Computed values

## S diffusion in bulk hcp Ru
GGA-PBEsol results
remark: the same calculation in r2SCAN missed its lab check
vacancy-mediated migration barrier of substitutional S on Ru sites, as an S–vacancy pair: 1.60 eV
migration barrier of the S interstitial or interstitialcy: 0.99 eV